First-principles data

According to r2SCAN+rVV10, a L12 NbRh3(111)/cubic TbHg(111) junction has a work of separation of 3.40 J/m², a shortest distance across of 2.75 Å and a contact potential of 1.43 eV. According to r2SCAN with HSE06 band edges, crystalline Hf in contact with HfSiO4, with 2 interfacial O atoms per nm² (remark: a learned potential made the glass; doubtful) has a hole barrier of 4.798 eV. According to HSE, I-42d ZnGeP2(101) on I-42d ZnSiAs2(101), fit 2 (remark: not checked against measurements) has a valence offset (film less substrate) of -0.29 eV and a conduction offset (film less substrate) of -0.12 eV. According to r2SCAN+rVV10, Fe(110) on IrSi(010) (MnP structure) has a work of separation of 4.44 J/m², a work of adhesion (at most twice the metal's surface energy) of 4.44 J/m², a contact angle of 56 degrees and a spacing of 1.97 Å.